Calculated properties

Calculations on gaseous GeMe3(NEt2) with PBE0-D3(BJ) yield an electric dipole moment of 0.45 D, a highest occupied molecular orbital eigenvalue, ε_HOMO of -5.72 eV, a calculated frontier orbital energy gap of 5.45 eV, a zero-point energy (ZPE) of 652.9 kJ mol⁻¹, a S°_298 of 504 J/(mol K) and a harmonic frequency of the strongest IR band of 835 1/cm. With ωB97M-V//ωB97X-D3(BJ), we obtain for gaseous CoMe⁻ (quartet, anion of: methylcobalt) (remark: the doublet is spin-contaminated, so the true gap may differ much; a ground state's spin is unsure) a doublet–quartet electronic energy gap (ED − EQ) of 0.35 eV. Calculations on the O(i) defect in C (Fd-3m, #227) (charge 0, atom: C with 1 O at 1.27 Å and 3 C at 1.48 to 1.54 Å, 1.3 Å from the defect) with r2SCAN ΔSCF (remark: such values missed their lab check) yield a C 1s binding energy shift with respect to the pristine bulk of 0.71 eV, an initial-state contribution to the C 1s core-level shift relative to the perfect crystal of 0.47 eV and a core-hole screening component of the carbon 1s XPS chemical shift vs. the defect-free crystal of 0.24 eV. Calculations on an N vacancy near the interface of pseudomorphic Al0.25Ga0.75N on GaN(0001) (interface 1: Ga-polar GaN(0001) in contact with Al0.25Ga0.75N, site 6.0 Å into Al0.25Ga0.75N with 1 Al and 3 Ga neighbours) with HISS (remark: one site in one model; the same calculation in HSE06 missed its lab check) yield an effective electron correlation energy, U_eff, of the defect in charge state +2 of -0.19 eV, an effective electron correlation energy, U_eff, of the defect in charge state +1 of 2.81 eV and an effective electron correlation energy, U_eff, of the defect in charge state 0 of 0.17 eV. With rev-vdW-DF2, we obtain for the splitting of surface-bound SiCl2 into adsorbed SiCl and one chlorine adatom on the silicon-terminated (111) face of C54-structure TiSi2 precovered with 17.6 extra silicon atoms per square nanometer (supercell area of 1.36 nm²) (remark: the layer has a lower arrangement that the search missed; the surface itself rearranges; the layer rearranges into a lower form than its reference; the search may have missed a lower arrangement of the layer) a Cl–Si distance in the transition state, breaking bond of 3.04 Å, a rigid-slab imaginary frequency at the first-order saddle point, given as a positive number of 41 1/cm, a Bader charge on the adsorbate in the transition state (net) of -0.75 e and a ZPE difference between transition state and initial state of -0.03 eV. With HSE06 on r2SCAN geometries, we obtain for an O atom (bonded to 3 In and 1 Zn; 3.27 Å from the defect) at an O vacancy holding one H (charge +1; as H on metal; the missing O was bonded to 4 In; nearest metals In at 2.2 Å, In at 2.2 Å, In at 2.3 Å, In at 2.3 Å and In at 3.4 Å) in a-InGaZnO (In:Ga:Zn = 10:1:1) (remark: such values missed their lab check; a learned potential made the glass) a ¹⁷O QCC (C_Q) of 2.37 MHz. With RPBE//r2SCAN+rVV10, we obtain for the reaction H* + H* → H2(g) (recombinative desorption) at neighbouring atoms of two dimers in one row (Si-H and Si-H) on otherwise clean Ge(001)-2×1, with its top layer of Si (2.56 nm² cell) (remark: r2SCAN+rVV10 missed its lab check on barriers; a bare dimer is flat rather than buckled in some state; a state with two lone dangling bonds may have a lower, spin-polarized form) an energy barrier of 2.04 eV and an energy barrier of the reverse surface reaction, from adsorbed products of 0.24 eV. Calculations on the (111) intrinsic stacking fault in BAs (F-43m, #216) (ε⊥ = −3% (tension positive), energies as enthalpies at the resulting constant normal stress) with PBEsol on r2SCAN geometries (remark: not checked against measurements) yield a fault energy per unit area of 86.2 mJ/m². With r2SCAN+rVV10, we obtain for antipolar o-HfO2 (Pbca) with 18.8% Er cation substitution compensated by 4.69% vacancies on the O sublattice (fully relaxed Hf26Er6O61 supercell, one special quasi-random structure) (remark: a more distorted form of the stress-free antipolar phase is lower) a cell volume normalised by the number of cation sites of 33.92 Å3. With PBEsol, we obtain for interstitial C (C(i)) diffusion in Ru (path: the lowest for long-range travel along one line) (remark: a rival form or path lies close; this method missed its lab check) a pressure derivative of the migration barrier, dE_m/dP of 2.1 Å3, a slope of migration energy vs. tensile biaxial strain in the (001) plane of -275 meV/% and a strain sensitivity of the diffusion (migration) barrier, ∂Em/∂ε, uniaxial stress along [100], tension positive of -101 meV/%. Calculations on the ligand transfer F* + SiCl4 → Cl* + SiFCl3, which hands Cl to a top Zr atom (originally bonded to 5 F and 3 O) on F-terminated m-ZrO2(-111) (18.0 F nm⁻²) (1.33 nm² supercell) with ωB97M-V//r2SCAN+rVV10 (remark: r2SCAN+rVV10 missed its lab check on barriers; a higher saddle may lie on the way; the starting site has a lower form; the surface is metastable, as it has a lower form) yield an E(TS) − E(adsorbed state) of 0.83 eV, a transition-state energy relative to the separated reactants of 0.34 eV and a transition-state energy relative to the adsorbed products of 0.50 eV. Calculations on loss of H⁺ from gas-phase AlHF2⁺ leaving neutral AlF2 with ωB97M-V//ωB97X-D3(BJ) (remark: not checked against measurements) yield a dissociation energy at 0 K of 5.20 eV. Calculations on the Al adatom on the CrB-type HfAl(111) surface with mixed Al/Hf termination (non-reconstructed surface, lowest-γ termination) with RPBE (remark: the same calculation in r2SCAN missed its lab check on pure metals' adatoms) yield a migration energy Em for motion along [10-1] of 0.76 eV, an E_f + Em, diffusion ∥ [10-1], stoichiometric, 300 °C of 1.24 eV, a diffusion barrier Em perpendicular to [10-1] of 1.05 eV and a diffusion activation energy normal to [10-1], including the defect formation energy, for the stoichiometric crystal at 300 °C of 1.53 eV. Calculations on gaseous SiOF2 (name: difluorooxosilicon) with r2SCAN-D4//ωB97X-D3(BJ) (remark: this method's mean absolute error is over its lab check's limit) yield a vertical ionization potential of 12.06 eV. Calculations on gaseous Ru(CO)(CNMe) (name: carbonyl(methyl isocyanide)ruthenium) with ωB97M-V//ωB97X-D3(BJ) (remark: a ground state's spin is unsure) yield a Ru 4d contribution to the orbital from which the electron is removed in vertical ionisation of 79 %, a Ru 5s contribution to the orbital from which the electron is removed in vertical ionisation of 16 % and a root-mean-square orbital radius r_rms of the electron removed by vertical ionization of 1.3 Å. Calculations on the gas-phase reaction Si(CH3)3(OCH3) + Si(OH)2(OSiH3)2 → Si(CH3)3(OSi(OH)(OSiH3)2) + CH3OH (second reactant: a molecular model of a geminal silanol; surface modeled: silica) with ωB97M-V//ωB97X-D3(BJ) (remark: not checked against measurements) yield an enthalpy of reaction at 298 K of -24.0 kJ mol⁻¹, a reaction Gibbs energy ΔrG at 100 °C and 1 bar of -17.0 kJ mol⁻¹, a reaction Gibbs energy ΔrG at 200 °C and 1 bar of -14.2 kJ mol⁻¹, a reaction Gibbs energy ΔrG at 300 °C and 1 bar of -11.4 kJ mol⁻¹ and a reaction Gibbs energy ΔrG at 400 °C and 1 bar of -8.3 kJ mol⁻¹.